Simulation summary

At the r2SCAN+rVV10 level, a surface Ti atom (bonded to 5 N, and to Ga of the adsorbate; 0.1 Å below the adsorbate-free surface's top heavy atom) beside the adsorbed product of the step GaEt3 → GaEt2* + Et* on bare TiN(100) surface (coverage 0.86 per nm²) (remark: the product may have lower forms) shows a d_min(Ti–N) of 2.03 angstrom, a length of the longest titanium–nitrogen bond of 2.25 angstrom and a length of the Ti-Ga bond to the adsorbed species of 2.59 angstrom.